Computed values

Task: estimate the PBEsol on HSE06 geometries result for interstitial C (charge 0; spin moment 2 μB; 6.8 Å into the 4H-SiC from the interface at the Si face (0001) of 4H-SiC; nearest its centre are C at 0.0 Å, C at 1.4 Å and Si at 1.8 Å) in a stack of SiO2/4H-SiC (polar faces) (remark: atoms' shifts narrowly missed their lab check; one small model of the interface).
Answer: defect-induced C 1s BE shift in the initial-state approximation (one atom, 1.4 Å from the defect center) -0.33 eV, defect-induced initial-state Si 2p binding-energy shift for one atom 1.8 Å from the defect center (lower-valued of 2 site types at that distance) -0.37 eV, initial-state contribution to the defect-induced Si 2p binding-energy shift ΔEB of an individual atom 1.8 Å from the defect center (algebraically higher of 2 distinct shifts at that distance) -0.17 eV, defect-induced initial-state Si 2p binding-energy shift averaged over 2 atoms 2.6 Å from the defect center -0.28 eV, defect-induced initial-state C 1s binding-energy shift averaged over 4 atoms 2.8 Å from the defect center -0.11 eV and defect-induced Si 2p BE shift in the initial-state approximation (one atom, 3.0 Å from the defect center) 0.04 eV